Computed values

interstitial H in amorphous In-W-O with an In/W atomic ratio of 5/1, 165-atom supercell, sample 3 by DD-PBE0 (remark: a learned potential made the glass; the activation energy is too high, to judge by measurements on In-Ga-Zn oxides) => percolation barrier for migration, referenced to the deepest site, charge +1 1.24 eV
hydrogen interstitial defect in amorphous In-Ga-Zn oxide of metal composition In:Ga:Zn = 2:2:1, 168-atom supercell, sample 7 by HSE06 (remark: a learned potential made the glass; the activation energy is too high, to judge by measurements) => percolation barrier for migration, referenced to the deepest site, charge +1 1.12 eV